## Ba2SbAs2 (P4/mbm)
r2SCAN+rVV10 results
principal EFG component V_zz at the Ba site: 5.34 ×10²¹ V/m²
(V_xx − V_yy)/V_zz at the Ba site: 0.58
magnitude of C_Q(Ba): 30.5 MHz
position of the highest-frequency peak in the barium NQR spectrum: 16.1 MHz
principal EFG component V_zz at the Sb site: -47.4 ×10²¹ V/m²
(V_xx − V_yy)/V_zz at the Sb site: 0.00

## palladium gold telluride (Pd8AuTe2) (C2/m)
r2SCAN meta-GGA results
principal EFG component V_zz at the Te site: 6.98 ×10²¹ V/m²
(V_xx − V_yy)/V_zz at the Te site: 1

## Ba2RhCu intermetallic (P63/mmc)
r2SCAN+rVV10 results
principal EFG component V_zz at the Ba site: -5.91 ×10²¹ V/m²
(V_xx − V_yy)/V_zz at the Ba site: 0.00
magnitude of C_Q(Ba): 33.7 MHz
position of the highest-frequency peak in the barium NQR spectrum: 16.9 MHz
principal EFG component V_zz at the Rh site: 6.37 ×10²¹ V/m²
(V_xx − V_yy)/V_zz at the Rh site: 0.00

## thallium lead indium bromide (Tl2Pb2InBr7) (Imm2)
r2SCAN+rVV10 results
principal EFG component V_zz at the Tl site: -1.49 ×10²¹ V/m²
(V_xx − V_yy)/V_zz at the Tl site: 0.74
principal EFG component V_zz at the Pb site: -10.7 ×10²¹ V/m²
(V_xx − V_yy)/V_zz at the Pb site: 0.77
principal EFG component V_zz at the In site: -2.63 ×10²¹ V/m²
(V_xx − V_yy)/V_zz at the In site: 0.50

## Hf2TaVGe2 (Immm)
r2SCAN meta-GGA results
principal EFG component V_zz at the Hf site: -14.3 ×10²¹ V/m²
(V_xx − V_yy)/V_zz at the Hf site: 0.36
magnitude of C_Q(Hf): 1167 MHz
position of the highest-frequency peak in the hafnium NQR spectrum: 247 MHz
principal EFG component V_zz at the Ta site: -12.7 ×10²¹ V/m²
(V_xx − V_yy)/V_zz at the Ta site: 0.26

## HfIn3 (I4/mmm)
r2SCAN meta-GGA results
principal EFG component V_zz at the Hf site: -5.70 ×10²¹ V/m²
(V_xx − V_yy)/V_zz at the Hf site: 0.00
magnitude of C_Q(Hf): 464 MHz
position of the highest-frequency peak in the hafnium NQR spectrum: 99.5 MHz

## cobalt zirconium chloride (CoZr6Cl15) (Im-3m)
r2SCAN meta-GGA results
principal EFG component V_zz at the Co site: 0.00 ×10²¹ V/m²
principal EFG component V_zz at the Zr site: -5.42 ×10²¹ V/m²
(V_xx − V_yy)/V_zz at the Zr site: 0.00
magnitude of C_Q(Zr): 23.1 MHz
position of the highest-frequency peak in the zirconium NQR spectrum: 6.92 MHz

## Sc8Fe2Rh intermetallic (C2/m)
r2SCAN meta-GGA results
principal EFG component V_zz at the Fe site: -0.15 ×10²¹ V/m²
(V_xx − V_yy)/V_zz at the Fe site: 0.35
principal EFG component V_zz at the Rh site: -21.8 ×10²¹ V/m²
(V_xx − V_yy)/V_zz at the Rh site: 0.77

## lanthanum zinc germanide (La3Zn2Ge) (P-3m1)
r2SCAN meta-GGA results
principal EFG component V_zz at the Zn site: 0.90 ×10²¹ V/m²
(V_xx − V_yy)/V_zz at the Zn site: 0.00
magnitude of C_Q(Zn): 2.67 MHz
position of the highest-frequency peak in the zinc NQR spectrum: 0.800 MHz
principal EFG component V_zz at the Ge site: 0.96 ×10²¹ V/m²
(V_xx − V_yy)/V_zz at the Ge site: 0.00

## Li3In2 intermetallic (R-3m)
r2SCAN meta-GGA results
principal EFG component V_zz at the In site: 0.86 ×10²¹ V/m²
(V_xx − V_yy)/V_zz at the In site: 0.00
magnitude of C_Q(In): 16.1 MHz
position of the highest-frequency peak in the indium NQR spectrum: 2.69 MHz

## InGeAsS (P3m1)
r2SCAN+rVV10 results
principal EFG component V_zz at the S site: -3.92 ×10²¹ V/m²
(V_xx − V_yy)/V_zz at the S site: 0.00
magnitude of C_Q(S): 6.58 MHz
position of the highest-frequency peak in the sulfur NQR spectrum: 3.29 MHz

## aluminum telluride (Al2Te5) (I4/m)
r2SCAN+rVV10 results
principal EFG component V_zz at the Al site: -0.42 ×10²¹ V/m²
(V_xx − V_yy)/V_zz at the Al site: 0.00
magnitude of C_Q(Al): 1.47 MHz
position of the highest-frequency peak in the aluminum NQR spectrum: 0.442 MHz

## titanium indium tin nitride (Ti4InSnN2) (P-6m2)
r2SCAN meta-GGA results
principal EFG component V_zz at the In site: -22.5 ×10²¹ V/m²
(V_xx − V_yy)/V_zz at the In site: 0.00
magnitude of C_Q(In): 421 MHz
position of the highest-frequency peak in the indium NQR spectrum: 70.1 MHz
principal EFG component V_zz at the Sn site: -26.2 ×10²¹ V/m²
(V_xx − V_yy)/V_zz at the Sn site: 0.00

## C13H13N4O7P (P-1)
r2SCAN+rVV10 results
principal EFG component V_zz at the P site: -5.35 ×10²¹ V/m²
(V_xx − V_yy)/V_zz at the P site: 0.20

## TmCoSi (Pnma)
r2SCAN meta-GGA results
principal EFG component V_zz at the Co site: 4.87 ×10²¹ V/m²
(V_xx − V_yy)/V_zz at the Co site: 0.93
magnitude of C_Q(Co): 49.5 MHz
position of the highest-frequency peak in the cobalt NQR spectrum: 9.62 MHz
principal EFG component V_zz at the Si site: 1.48 ×10²¹ V/m²
(V_xx − V_yy)/V_zz at the Si site: 0.68

## CaSiN2 (Pna21)
r2SCAN meta-GGA results
principal EFG component V_zz at the Ca site: -3.43 ×10²¹ V/m²
(V_xx − V_yy)/V_zz at the Ca site: 0.54
magnitude of C_Q(Ca): 3.38 MHz
position of the highest-frequency peak in the calcium NQR spectrum: 0.703 MHz
principal EFG component V_zz at the Si site: 0.70 ×10²¹ V/m²
(V_xx − V_yy)/V_zz at the Si site: 0.88

## MgCd(NO2)4·2H2O (C2/c)
r2SCAN meta-GGA results
principal EFG component V_zz at the Mg site: -1.71 ×10²¹ V/m²
(V_xx − V_yy)/V_zz at the Mg site: 0.14
magnitude of C_Q(Mg): 8.21 MHz
position of the highest-frequency peak in the magnesium NQR spectrum: 2.45 MHz
principal EFG component V_zz at the Cd site: -6.12 ×10²¹ V/m²
(V_xx − V_yy)/V_zz at the Cd site: 0.08

## Na2Sn3I8 (C2/m)
r2SCAN+rVV10 results
principal EFG component V_zz at the Na site: 0.21 ×10²¹ V/m²
(V_xx − V_yy)/V_zz at the Na site: 0.07
magnitude of C_Q(Na): 0.537 MHz
position of the highest-frequency peak in the sodium NQR spectrum: 0.269 MHz

## B19 TiPd
r2SCAN meta-GGA results
principal EFG component V_zz at the Ti site: 1.42 ×10²¹ V/m²
(V_xx − V_yy)/V_zz at the Ti site: 0.87
magnitude of C_Q(Ti): 8.47 MHz
position of the highest-frequency peak in the titanium NQR spectrum: 1.67 MHz

## Sc4CoRh intermetallic (C2/c)
r2SCAN meta-GGA results
principal EFG component V_zz at the Co site: -2.98 ×10²¹ V/m²
(V_xx − V_yy)/V_zz at the Co site: 0.11
magnitude of C_Q(Co): 30.3 MHz
position of the highest-frequency peak in the cobalt NQR spectrum: 6.48 MHz
principal EFG component V_zz at the Rh site: 6.97 ×10²¹ V/m²
(V_xx − V_yy)/V_zz at the Rh site: 0.56

## C12H19NO4 (P21)
r2SCAN+rVV10 results
principal EFG component V_zz at the N site: 2.92 ×10²¹ V/m²
(V_xx − V_yy)/V_zz at the N site: 0.98
magnitude of C_Q(N): 1.44 MHz
position of the highest-frequency peak in the nitrogen NQR spectrum: 1.44 MHz

## yttrium iron oxide (YFeO3) (P63cm)
r2SCAN+U results
principal EFG component V_zz at the Fe site: -11.6 ×10²¹ V/m²
(V_xx − V_yy)/V_zz at the Fe site: 0.18

## strontium platinum copper nitride (Sr2PtCuN) (P4/mmm)
r2SCAN meta-GGA results
principal EFG component V_zz at the Sr site: -14.2 ×10²¹ V/m²
(V_xx − V_yy)/V_zz at the Sr site: 0.49
magnitude of C_Q(Sr): 105 MHz
position of the highest-frequency peak in the strontium NQR spectrum: 17.1 MHz
principal EFG component V_zz at the Cu site: -9.51 ×10²¹ V/m²
(V_xx − V_yy)/V_zz at the Cu site: 0.00

## MgAlON (Pca21)
r2SCAN meta-GGA results
principal EFG component V_zz at the N site: -0.57 ×10²¹ V/m²
(V_xx − V_yy)/V_zz at the N site: 0.83
magnitude of C_Q(N): 0.279 MHz
position of the highest-frequency peak in the nitrogen NQR spectrum: 0.268 MHz